First-principles data

Ga3 Ge1 (Fm-3m) by PET-OMat-S (machine-learned potential) -> volume 19 Å³ per atom